First-principles data

At the PBEsol ΔSCF on r2SCAN+rVV10 geometries level, a surface Cu atom (bonded to H and 9 Cu, and to Al of the adsorbate; 0.1 Å above the adsorbate-free surface's top heavy atom) beside intact adsorbed AlHMe2 on bare Cu(111) (coverage 1.14 per nm²) (remark: its lab check passed, but had no case like this) shows an EB(Cu 2p3/2) (EF = 0, calibrated to one experimental line) of 933.18 eV and a Cu 2p3/2 relative binding energy (substrate line set to zero) of 0.37 eV.

At the RPBE level, orthorhombic rhodium silicide (remark: not checked against measurements) shows a (ρ₀λ)_a, constant mean free path of 108 ×10⁻¹⁶ Ω m², a resistivity–mean free path product for transport along b, constant-λ approximation of 16.5 ×10⁻¹⁶ Ω m², a (ρ₀λ)_c, constant mean free path of 32.0 ×10⁻¹⁶ Ω m² and a directionally averaged resistivity–mean free path product, constant-λ approximation of 29.7 ×10⁻¹⁶ Ω m².

According to r2SCAN with half a core hole, an O atom (neighbours Ga at 1.86 Å (which has 4 O), In at 2.10 Å (5 O), In at 2.27 Å (6 O); 2.73 Å from the defect) at an O vacancy (charge +2; the missing O was bonded to 1 In, 1 Ga and 2 Zn; nearest metals Zn at 2.0 Å, Zn at 2.3 Å, In at 2.6 Å, Ga at 2.9 Å and Ga at 3.2 Å) in a-In–Ga–Zn–O with cation ratio In:Ga:Zn = 5:1:3 (remark: such values missed their lab check; a learned potential made the glass; includes a lasting rearrangement of the glass) has a shift in the O K-edge absorption threshold with respect to the same atom without the defect of -0.74 eV and a shift in the center of gravity of the O K-edge absorption relative to the same atom without the defect of -0.27 eV.

According to LAK on r2SCAN geometries, a Zn atom (bonded to 5 O; 2.93 Å from the defect) at interstitial H (charge -1; as a hydroxyl; nearest metals Zn at 2.4 Å, In at 2.5 Å, Zn at 2.5 Å, Zn at 2.9 Å and Ga at 3.1 Å) in low-density amorphous InGaZnO₄ (4.75 g/cm³) (remark: such values missed their lab check; a learned potential made the glass; metals trap two of the electrons, and in HSE06 such forms are almost never as stable as charge +1) has a C_Q(⁶⁷Zn) of -22.0 MHz.

At the optB88-vdW//rev-vdW-DF2 level, the reaction cyclo[CCCHCHCH]* → CHCHCHCC* on Al-terminated θ-CuAl2(001) (remark: not checked against measurements; the surface itself rearranges) shows a reaction energy for separately adsorbed reactants and products of 0.74 eV.

According to a collision-limit estimate on r2SCAN-D4//PBE0-D3(BJ), the gas-phase reaction InCl2(dmp) → InCl2 + dmp (dmp: 3-dimethylaminopropyl) (remark: not checked against measurements) has an upper limit of log10 k∞ (k∞ in s⁻¹) at 200 °C of -13.8, an upper limit of log10 k∞ (k∞ in s⁻¹) at 300 °C of -7.7 and an upper limit of log10 k∞ (k∞ in s⁻¹) at 400 °C of -3.5.

At the HSE level, Sb_Si in sinoite (disilicon dinitride oxide) (remark: a charge may not be stable; this method missed its lab check on levels) shows a ZPL (e⁻ capture at q = 0) of 3.33 eV, a structural relaxation energy after a defect of charge 0 captures an electron of 1.35 eV, an average phonon energy ⟨ħω⟩ for electron trapping at a defect of charge 0 of 80 meV, a lower-bound Huang-Rhys factor for capture of an electron by the defect with charge 0 of 16.8, a classical barrier for nonradiative electron capture in the 0 charge state of 0.72 eV and a luminescence band maximum for radiative capture of an electron by the defect with charge 0 of 1.97 eV.

At the r2SCAN+rVV10 level, the band of the O-H stretch of hydrogen-bonded OH bonded to two Al and Hf (2 modes per cell) at the reacting site after the step O-H* + HfI4 → O-HfI3* + HI on α-Al₂O₃(0001) (hydroxylated, bridging OH: 15.3 nm⁻²) (in-plane cell area of 1.4 nm²) (remark: such values missed their lab check in r2SCAN+rVV10; the product may have lower forms; rough for a hydrogen-bonded group) shows an anharmonic wavenumber estimated from a Morse potential of 3141 1/cm.

According to a mean-field microkinetic model on r2SCAN+rVV10//rev-vdW-DF2 (worse than guessing on published processes), CoSi₂ thermal ALD (surface: Si-terminated CoSi₂(111), pulse 1: Co(iPr-dad)2, pulse 2: Si₃H₈) (doses: 10 Pa for 2 s then 100 Pa for 10 s, with 5 s purges, iPr-dad: 1,4-diisopropyl-1,4-diazabutadiene) (remark: this model missed its lab check; growth from the precursor alone may be false; the model has no sink for the precursor's carbon, so any that stays limits growth; no growth of CoSi2, with solid Si3N4 favoured; that may be false, as this functional puts deposition too far uphill) has a net Co GPC at 200 °C of 0.00 atoms/nm², a net Si GPC at 200 °C of 0.00 atoms/nm², a net Co GPC at 300 °C of 0.00 atoms/nm², a net Si GPC at 300 °C of 0.00 atoms/nm², a net Co GPC at 400 °C of 0.00 atoms/nm² and a net Si GPC at 400 °C of 0.00 atoms/nm².

At the r²SCAN level, a Ga atom (bonded to 5 O at 1.84 to 2.12 Å) in a-In–Ga–Zn–O with cation ratio In:Ga:Zn = 5:1:6 (defect-free, melt-quenched sample 1) (remark: such values missed their lab check; a learned potential made the glass) shows a nuclear quadrupole coupling constant C_Q of ⁷¹Ga of -22.4 MHz and an EFG tensor asymmetry of 0.67.

According to ωB97M-V/SMD//B3LYP-D4 with no outer waters, the aqueous conversion of [In(C7H5O2)(H2O)5]²⁺ (octahedral, singlet, ligand bound by 1 carboxyl O) to [In(C7H5O2)(H2O)4]²⁺ (octahedral, singlet, ligand bound by 2 carboxyl O) (balanced by liquid water; ligand, in any protonation state: benzoate) (remark: not checked against measurements) has a standard Gibbs free energy change at 25 °C of 12.0 kJ mol⁻¹.

At the scalar-relativistic CCSD(T) level, a free pair of neutral aluminum and copper atoms (lowest electronic state found, classical scattering, repulsive part of the potential, vs. center-of-mass energy) (remark: not checked against measurements) shows a cross section for momentum transfer at an energy of 100 eV of 2.84 Å², a cross section for momentum transfer at an energy of 300 eV of 1.72 Å², a cross section for momentum transfer at an energy of 1000 eV of 0.843 Å² and a cross section for momentum transfer at an energy of 3000 eV of 0.389 Å².